First-principles data

compound, symmetry, case, theory, remark, result
CoSi2, Fm-3m, "dissolved Ni, rich limits set by the pure elements or spontaneous vacancies, ignoring other compounds", DFT (r2SCAN), this method missed its lab check; this route is in doubt, "equilibrium Ea for Co-vacancy-assisted diffusion from the ground-state site, Co-rich 5.34 eV; Q (V_Si mechanism, equilibrium, Co-rich, from the most stable site) 4.22 eV; Q (V_Co mechanism, equilibrium, Si-rich, from the most stable site) 3.51 eV; equilibrium Ea for Si-vacancy-assisted diffusion from the ground-state site, Si-rich 6.07 eV"
the gas-phase reaction [Ti(NCO)4]2 → 2 Ti(NCO)4, -, -, a collision-limit estimate on ωB97M(2)//PBE0-D3(BJ), not checked against measurements, common logarithm of an upper bound on the high-pressure-limit rate constant in s⁻¹ at 200 °C 11.4; common logarithm of an upper bound on the high-pressure-limit rate constant in s⁻¹ at 300 °C 12.7
surface reaction Ru(CH₃)(CO)₂_ads → Ru(CO)₂_ads + CH₃_ads over Ru(0001), -, -, RPBE//rev-vdW-DF2, "no saddle, as the path falls straight to the products", peak energy of the proposed reaction pathway with respect to the adsorbed reactant 0.34 eV
amorphous Ga₂O₃ (a-Ga₂O₃), -, "Ga atom (bonded to 4 O at 1.83 to 1.89 Å) (the higher in coupling of 2 such), no defects, quench #3", DFT (r2SCAN), such values missed their lab check; a learned potential made the glass, ⁷¹Ga QCC (C_Q) -11.8 MHz; asymmetry parameter η of the electric field gradient tensor 0.89